MgVIr2 [P4/mmm] / DFT (r2SCAN) (remark: metallic, and in good metals electrons carry most of the heat) / Pugh ratio (K/G): 1.93 / longitudinal elastic wave velocity (v$_{l}$): 4.93 km/s / transverse wave speed c$_{T}$: 2.73 km/s / average elastic wave velocity v$_{m}$: 3.04 km/s / characteristic Debye temperature Θ: 372 K / minimum phonon thermal conductivity: 0.98 W/m-K